Computed values

| formula | symmetry | system | method | remark | E_form [eV] |
|---|---|---|---|---|---|
| HfSnS2Te2 | P-3m1 | neutral tin-on-hafnium antisite defect, 24-atom supercell, referenced to the pure elements | vdW-DF2 | - | 2.87 |
| LaCoPoO6 | P312 | neutral He interstitial, 27-atom cell, from the pure elements | DFT-LDA | doubtful: it includes the strain energy of another functional's geometry | 0.44 |
| LiScAs2O7 | C2 | neutral H interstitial, 33-atom cell, from the pure elements | HSE | - | 1.15 |
| hafnium zirconium germanide HfZrGe2 | R-3m | neutral zirconium-on-hafnium antisite defect, 28-atom supercell, referenced to the pure elements | GGA-PBEsol | - | -0.33 |
| yttrium aluminium monoclinic (Y4Al2O9) | - | neutral aluminum monovacancy (site 2 of 2), 60-atom supercell, referenced to the pure elements | r²SCAN | - | 12.51 |
| Ir-Ni compound Ir3Ni | P4/mmm | neutral nickel-on-iridium antisite defect (next to 12 Ir), in the iridium-rich limit, using a cell of 32 atoms | vdW-DF-C09 | doubtful: it includes the strain energy of another functional's geometry | 0.16 |
| Sb6S2Se4Te3 | P1 | neutral antimony-on-selenium antisite defect (site 1 of 4), 30-atom supercell, referenced to the pure elements | rev-vdW-DF2 | - | 0.80 |
| La-Ir-Co-Al compound LaIr2CoAl4 | R-3m | neutral aluminum monovacancy (4-fold site), 32-atom supercell, referenced to the pure elements | SevenNet-l3i5 (machine-learned potential) | - | 1.97 |
| YbBi2O4Cl | P4/mmm | neutral O vacancy, 32-atom cell, from the pure elements | r²SCAN | - | -0.44 |
| Ge9Si | I-4 | neutral interstitial hydrogen, in the silicon-rich limit, using a cell of 40 atoms | HSE | doubtful: it includes the strain energy of another functional's geometry | 1.94 |
| Sn3GeSi6 | Cm | neutral silicon monovacancy (site 4 of 6), 30-atom supercell, referenced to the pure elements | SCAN+rVV10 | doubtful: it includes the strain energy of another functional's geometry | 1.66 |
| zirconium tantalum molybdenum carbide Zr2Ta2MoC5 | C2/m | neutral molybdenum-on-tantalum antisite defect, 30-atom supercell, referenced to the pure elements | GGA-PBEsol | - | 1.50 |
| Pb7S3Se4 | Cm | neutral selenium-on-sulfur antisite defect (site 2 of 3), 42-atom supercell, referenced to the pure elements | GGA-PBEsol | - | 0.06 |
| zinc manganese oxide ZnMn3O7 | R-3 | neutral oxygen monovacancy (next to 3 Mn), 44-atom supercell, referenced to the pure elements | r²SCAN | not the ground state | 3.82 |
| rubidium lutetium oxide RbLuO2 | P6_3/mmc | neutral lutetium monovacancy, 32-atom supercell, referenced to the pure elements | GGA-PBEsol | - | 12.49 |
| Pb6S2SeTe3 | C2 | neutral O interstitial, 36-atom cell, from the pure elements | MACE-MPA-0 (machine-learned potential) | - | -0.86 |
| Co-Ag-Al compound Co3Ag2Al3 | C2 | neutral aluminum-on-silver antisite defect (next to 2 Ag, 5 Al and 5 Co), 32-atom supercell, referenced to the pure elements | PET-OMat-S (machine-learned potential) | - | -1.07 |
| W3MoS7Se | Pm | neutral Se interstitial, 24-atom cell, from the pure elements | HSE | doubtful: it includes the strain energy of another functional's geometry | 3.05 |
| Sn5S6Se4 | P3m1 | neutral tin monovacancy (site 2 of 5), 45-atom supercell, referenced to the pure elements | DFT-LDA | doubtful: it includes the strain energy of another functional's geometry | 3.21 |
| Pb4Sn3S4Se3 | Cm | neutral selenium monovacancy (site 2 of 3), 42-atom supercell, referenced to the pure elements | HSE | - | 1.99 |
| copper indium gallium oxide Cu2InGaO4 | P-3m1 | neutral oxygen monovacancy (next to 1 Cu and 3 Ga), 32-atom supercell, referenced to the pure elements | GGA-PBEsol | - | 4.40 |
| potassium titanium niobium oxide K3TiNb2O9 | P-3m1 | neutral potassium monovacancy (site 2 of 2), 30-atom supercell, referenced to the pure elements | r²SCAN | - | 5.08 |
| InAl5P2Sb4 | P1 | neutral P-on-Al antisite (site 5 of 5), 36-atom cell, from the pure elements | r2SCAN+D3(BJ)-ATM | doubtful: it includes the strain energy of another functional's geometry | 2.23 |
| Sn3Ge2Si2 | P1 | neutral tin monovacancy (next to 1 Ge and 3 Sn), 28-atom supercell, referenced to the pure elements | GGA-PBEsol | - | 1.19 |